Calculated properties

formula  space group  theory  result
GeRu4Si3  R3, rhombohedral  SevenNet-l3i5 (machine-learned potential)  elastic constant C44 47.98 GPa; Poisson's ratio (Hill average) 0.328; longitudinal speed of sound in a polycrystal 4.922 km/s; transverse speed of sound in a polycrystal 2.488 km/s; elastic Debye temperature 347.0 K
face-centered cubic Pt  -  LAK  density of states within about 0.2 eV of the Fermi level 1.830 states/eV per atom; mean Fermi velocity 4.055 10⁵ m/s